Simulation summary

Within optB88-vdW//rev-vdW-DF2, the cyclo[CH2CH2CH2CHCH] ring adsorbed on Si-terminated PtSi(011) (b < a < c setting) (remark: the same calculation in rev-vdW-DF2 missed its lab check on binding energies) is found to have a Gibbs free energy change on adsorption (harmonic) at 200 °C and 10 Pa of -0.45 eV, a Gibbs free energy change on adsorption (harmonic) at 300 °C and 10 Pa of -0.16 eV and a Gibbs free energy change on adsorption (harmonic) at 400 °C and 10 Pa of 0.12 eV.
the HN(CH3)2 adsorbate on the Co/Si-terminated CoSi(100) facet was studied in r2SCAN+rVV10//rev-vdW-DF2 (remark: the same calculation in rev-vdW-DF2 missed its lab check on binding energies; the slab's lower magnetic state isn't used), where its Gibbs free energy change on adsorption (harmonic) at 200 °C and 10 Pa equals -0.32 eV, its Gibbs free energy change on adsorption (harmonic) at 300 °C and 10 Pa equals -0.06 eV and its Gibbs free energy change on adsorption (harmonic) at 400 °C and 10 Pa equals 0.19 eV.
Within r2SCAN+rVV10//rev-vdW-DF2, adsorbed CH3CCH on Al-terminated Al3Ti(110) (remark: the same calculation in rev-vdW-DF2 missed its lab check on binding energies) is found to have a Gibbs free energy change on adsorption (harmonic) at 200 °C and 10 Pa of -0.86 eV, a Gibbs free energy change on adsorption (harmonic) at 300 °C and 10 Pa of -0.59 eV and a Gibbs free energy change on adsorption (harmonic) at 400 °C and 10 Pa of -0.32 eV.
Within r2SCAN+rVV10//rev-vdW-DF2, fluorine adatom on the (211) surface of rhodium (remark: the same calculation in rev-vdW-DF2 missed its lab check on binding energies; the slab's lower magnetic state isn't used) is found to have a Gibbs free energy change on adsorption (harmonic) at 200 °C and 10 Pa of -3.25 eV, a Gibbs free energy change on adsorption (harmonic) at 300 °C and 10 Pa of -3.04 eV and a Gibbs free energy change on adsorption (harmonic) at 400 °C and 10 Pa of -2.84 eV.
Within optB88-vdW//rev-vdW-DF2, MoH2Cp2 adsorbed on Si-terminated tetragonal MoSi2(112) (remark: the same calculation in rev-vdW-DF2 missed its lab check on binding energies; some starts fell apart, so it may be short-lived) is found to have a Gibbs free energy change on adsorption (harmonic) at 200 °C and 10 Pa of -0.05 eV, a Gibbs free energy change on adsorption (harmonic) at 300 °C and 10 Pa of 0.22 eV and a Gibbs free energy change on adsorption (harmonic) at 400 °C and 10 Pa of 0.48 eV.
Within rev-vdW-DF2, AlH2(acac) adsorbed on Al-terminated θ-CuAl2(001) (acac: acetylacetonate) (remark: this method missed its lab check on binding energies; the surface itself rearranges) is found to have a Gibbs free energy change on adsorption (harmonic) at 200 °C and 10 Pa of -0.69 eV, a Gibbs free energy change on adsorption (harmonic) at 300 °C and 10 Pa of -0.37 eV and a Gibbs free energy change on adsorption (harmonic) at 400 °C and 10 Pa of -0.05 eV.
SiCl3OC(CH3)(CHC(CH3)(O)) adsorbate on the Co/Si-terminated (110) surface of CoSi2 was studied in optB88-vdW//rev-vdW-DF2 (remark: the same calculation in rev-vdW-DF2 missed its lab check on binding energies; a lower, chelated state may have been missed), where its Gibbs free energy change on adsorption (harmonic) at 200 °C and 10 Pa equals -0.37 eV, its Gibbs free energy change on adsorption (harmonic) at 300 °C and 10 Pa equals -0.04 eV and its Gibbs free energy change on adsorption (harmonic) at 400 °C and 10 Pa equals 0.28 eV.
Within optB88-vdW//rev-vdW-DF2, CH3F adsorbed on W(110) (remark: the same calculation in rev-vdW-DF2 missed its lab check on binding energies) is found to have a Gibbs free energy change on adsorption (harmonic) at 200 °C and 10 Pa of 0.68 eV, a Gibbs free energy change on adsorption (harmonic) at 300 °C and 10 Pa of 0.89 eV and a Gibbs free energy change on adsorption (harmonic) at 400 °C and 10 Pa of 1.09 eV.
Within rev-vdW-DF2, CH3CH2CH3 adsorbed on Al-terminated Al3Ta(110) (remark: this method missed its lab check on binding energies) is found to have a Gibbs free energy change on adsorption (harmonic) at 200 °C and 10 Pa of 0.77 eV, a Gibbs free energy change on adsorption (harmonic) at 300 °C and 10 Pa of 0.97 eV and a Gibbs free energy change on adsorption (harmonic) at 400 °C and 10 Pa of 1.18 eV.
AlH(CH3)2 adsorbed on Al/Ni-terminated NiAl(110) was studied in RPBE//rev-vdW-DF2 (remark: the same calculation in rev-vdW-DF2 missed its lab check on binding energies), where its Gibbs free energy change on adsorption (harmonic) at 200 °C and 10 Pa equals 0.22 eV, its Gibbs free energy change on adsorption (harmonic) at 300 °C and 10 Pa equals 0.48 eV and its Gibbs free energy change on adsorption (harmonic) at 400 °C and 10 Pa equals 0.73 eV.
Within optB88-vdW//rev-vdW-DF2, Al(CH3)Cl2/Cu(111) (remark: the same calculation in rev-vdW-DF2 missed its lab check on binding energies) is found to have a Gibbs free energy change on adsorption (harmonic) at 200 °C and 10 Pa of 0.03 eV, a Gibbs free energy change on adsorption (harmonic) at 300 °C and 10 Pa of 0.28 eV and a Gibbs free energy change on adsorption (harmonic) at 400 °C and 10 Pa of 0.53 eV.
Ir(hfac)(CO)2 adsorbed on Ir(211) (hfac: hexafluoroacetylacetonate) was studied in RPBE//rev-vdW-DF2 (remark: the same calculation in rev-vdW-DF2 missed its lab check on binding energies; some starts fell apart, so it may be short-lived), where its Gibbs free energy change on adsorption (harmonic) at 200 °C and 10 Pa equals -0.27 eV, its Gibbs free energy change on adsorption (harmonic) at 300 °C and 10 Pa equals 0.03 eV and its Gibbs free energy change on adsorption (harmonic) at 400 °C and 10 Pa equals 0.32 eV.
CH2C(OH)CHCO adsorbed on Pt(111) was studied in r2SCAN+rVV10//rev-vdW-DF2 (remark: the same calculation in rev-vdW-DF2 missed its lab check on binding energies), where its Gibbs free energy change on adsorption (harmonic) at 200 °C and 10 Pa equals -1.86 eV, its Gibbs free energy change on adsorption (harmonic) at 300 °C and 10 Pa equals -1.54 eV and its Gibbs free energy change on adsorption (harmonic) at 400 °C and 10 Pa equals -1.23 eV.
the CH3CH(CH3)CH3 adsorbate on the Al/Ir-terminated IrAl(110) facet was studied in optB88-vdW//rev-vdW-DF2 (remark: the same calculation in rev-vdW-DF2 missed its lab check on binding energies), where its Gibbs free energy change on adsorption (harmonic) at 200 °C and 10 Pa equals 0.55 eV, its Gibbs free energy change on adsorption (harmonic) at 300 °C and 10 Pa equals 0.78 eV and its Gibbs free energy change on adsorption (harmonic) at 400 °C and 10 Pa equals 1.00 eV.
Within r2SCAN+rVV10//rev-vdW-DF2, SiCl3CH3/C49-TiSi2(021) (Si-terminated, a < c < b) (remark: the same calculation in rev-vdW-DF2 missed its lab check on binding energies) is found to have a Gibbs free energy change on adsorption (harmonic) at 200 °C and 10 Pa of 0.81 eV, a Gibbs free energy change on adsorption (harmonic) at 300 °C and 10 Pa of 1.05 eV and a Gibbs free energy change on adsorption (harmonic) at 400 °C and 10 Pa of 1.29 eV.
SiClI3 adsorbed on CsCl-type RuSi(110) with Ru/Si termination was studied in rev-vdW-DF2 (remark: this method missed its lab check on binding energies; some starts fell apart, so it may be short-lived), where its Gibbs free energy change on adsorption (harmonic) at 200 °C and 10 Pa equals 0.11 eV, its Gibbs free energy change on adsorption (harmonic) at 300 °C and 10 Pa equals 0.38 eV and its Gibbs free energy change on adsorption (harmonic) at 400 °C and 10 Pa equals 0.64 eV.
Within rev-vdW-DF2, HI/Mo(110) (remark: this method missed its lab check on binding energies; some starts fell apart, so it may be short-lived) is found to have a Gibbs free energy change on adsorption (harmonic) at 200 °C and 10 Pa of 0.18 eV, a Gibbs free energy change on adsorption (harmonic) at 300 °C and 10 Pa of 0.40 eV and a Gibbs free energy change on adsorption (harmonic) at 400 °C and 10 Pa of 0.63 eV.
Within optB88-vdW//rev-vdW-DF2, a NiF2 surface species on NiSi(010) with Ni and Si in the outermost layer (axis lengths b < a < c) (remark: the same calculation in rev-vdW-DF2 missed its lab check on binding energies; some starts fell apart, so it may be short-lived) is found to have a Gibbs free energy change on adsorption (harmonic) at 200 °C and 10 Pa of -2.01 eV, a Gibbs free energy change on adsorption (harmonic) at 300 °C and 10 Pa of -1.76 eV and a Gibbs free energy change on adsorption (harmonic) at 400 °C and 10 Pa of -1.50 eV.
CH3Cl adsorbed on Mo/N-terminated β-Mo2N(001) was studied in optB88-vdW//rev-vdW-DF2 (remark: the same calculation in rev-vdW-DF2 missed its lab check on binding energies), where its Gibbs free energy change on adsorption (harmonic) at 200 °C and 10 Pa equals 0.29 eV, its Gibbs free energy change on adsorption (harmonic) at 300 °C and 10 Pa equals 0.51 eV and its Gibbs free energy change on adsorption (harmonic) at 400 °C and 10 Pa equals 0.72 eV.
CH3NHCHCH2 adsorbed on Co(0001) was studied in optB88-vdW//rev-vdW-DF2 (remark: the same calculation in rev-vdW-DF2 missed its lab check on binding energies), where its Gibbs free energy change on adsorption (harmonic) at 200 °C and 10 Pa equals -0.03 eV, its Gibbs free energy change on adsorption (harmonic) at 300 °C and 10 Pa equals 0.26 eV and its Gibbs free energy change on adsorption (harmonic) at 400 °C and 10 Pa equals 0.54 eV.
the Al(C2H5)2F adsorbate on the Al/Rh-terminated RhAl(110) facet was studied in r2SCAN+rVV10//rev-vdW-DF2 (remark: the same calculation in rev-vdW-DF2 missed its lab check on binding energies), where its Gibbs free energy change on adsorption (harmonic) at 200 °C and 10 Pa equals -0.73 eV, its Gibbs free energy change on adsorption (harmonic) at 300 °C and 10 Pa equals -0.43 eV and its Gibbs free energy change on adsorption (harmonic) at 400 °C and 10 Pa equals -0.13 eV.
Within rev-vdW-DF2, CpH adsorbed on Si-terminated Mo3Si(110) (remark: this method missed its lab check on binding energies) is found to have a Gibbs free energy change on adsorption (harmonic) at 200 °C and 10 Pa of 0.07 eV, a Gibbs free energy change on adsorption (harmonic) at 300 °C and 10 Pa of 0.36 eV and a Gibbs free energy change on adsorption (harmonic) at 400 °C and 10 Pa of 0.65 eV.
Within optB88-vdW//rev-vdW-DF2, H2O adsorbed on Ru(10-15) (remark: the same calculation in rev-vdW-DF2 missed its lab check on binding energies) is found to have a Gibbs free energy change on adsorption (harmonic) at 200 °C and 10 Pa of 0.23 eV, a Gibbs free energy change on adsorption (harmonic) at 300 °C and 10 Pa of 0.44 eV and a Gibbs free energy change on adsorption (harmonic) at 400 °C and 10 Pa of 0.64 eV.
surface-bound SiH3CH3 on IrSi (011) in the b < a < c axis setting, Si-terminated was studied in r2SCAN+rVV10//rev-vdW-DF2 (remark: the same calculation in rev-vdW-DF2 missed its lab check on binding energies), where its Gibbs free energy change on adsorption (harmonic) at 200 °C and 10 Pa equals 0.59 eV, its Gibbs free energy change on adsorption (harmonic) at 300 °C and 10 Pa equals 0.81 eV and its Gibbs free energy change on adsorption (harmonic) at 400 °C and 10 Pa equals 1.02 eV.
Within rev-vdW-DF2, HI adsorbed on Ni-terminated δ-Ni2Si(100) (axes b < a < c) (remark: this method missed its lab check on binding energies) is found to have a Gibbs free energy change on adsorption (harmonic) at 200 °C and 10 Pa of 0.30 eV, a Gibbs free energy change on adsorption (harmonic) at 300 °C and 10 Pa of 0.51 eV and a Gibbs free energy change on adsorption (harmonic) at 400 °C and 10 Pa of 0.72 eV.
c-CH2CH2CH2CH2CH2CH2 on TiN(100) with mixed N/Ti termination was studied in r2SCAN+rVV10//rev-vdW-DF2 (remark: the same calculation in rev-vdW-DF2 missed its lab check on binding energies), where its Gibbs free energy change on adsorption (harmonic) at 200 °C and 10 Pa equals 0.53 eV, its Gibbs free energy change on adsorption (harmonic) at 300 °C and 10 Pa equals 0.75 eV and its Gibbs free energy change on adsorption (harmonic) at 400 °C and 10 Pa equals 0.97 eV.
Within rev-vdW-DF2, adsorbed SiHI3 on Si-terminated NiSi2(111) (remark: this method missed its lab check on binding energies) is found to have a Gibbs free energy change on adsorption (harmonic) at 200 °C and 10 Pa of 0.66 eV, a Gibbs free energy change on adsorption (harmonic) at 300 °C and 10 Pa of 0.93 eV and a Gibbs free energy change on adsorption (harmonic) at 400 °C and 10 Pa of 1.20 eV.
Within rev-vdW-DF2, adsorbed CH2NH on Si-terminated Mo5Si3(110) (remark: this method missed its lab check on binding energies) is found to have a Gibbs free energy change on adsorption (harmonic) at 200 °C and 10 Pa of -0.86 eV, a Gibbs free energy change on adsorption (harmonic) at 300 °C and 10 Pa of -0.58 eV and a Gibbs free energy change on adsorption (harmonic) at 400 °C and 10 Pa of -0.30 eV.
Within r2SCAN+rVV10//rev-vdW-DF2, the N2/HfSi(210) adsorption system (Si-terminated surface, crystal axes chosen so that b < c < a) (remark: the same calculation in rev-vdW-DF2 missed its lab check on binding energies) is found to have a Gibbs free energy change on adsorption (harmonic) at 200 °C and 10 Pa of 0.32 eV, a Gibbs free energy change on adsorption (harmonic) at 300 °C and 10 Pa of 0.53 eV and a Gibbs free energy change on adsorption (harmonic) at 400 °C and 10 Pa of 0.73 eV.
Within RPBE//rev-vdW-DF2, atomic Br adsorbed on Si-terminated ZrSi2(021) (axes c < a < b) (remark: the same calculation in rev-vdW-DF2 missed its lab check on binding energies) is found to have a Gibbs free energy change on adsorption (harmonic) at 200 °C and 10 Pa of -1.93 eV, a Gibbs free energy change on adsorption (harmonic) at 300 °C and 10 Pa of -1.73 eV and a Gibbs free energy change on adsorption (harmonic) at 400 °C and 10 Pa of -1.52 eV.